First-principles data

Calculations on monoclinic As2Ca8S5 in C2/m, #12 with r²SCAN yield a magnetic moment of 0.00 μ_B/atom.
Calculations on rhombohedral As2Ba3S6 in R3c, #161 with r2SCAN, over all directions yield a CBM effective mass of 2.19 m₀.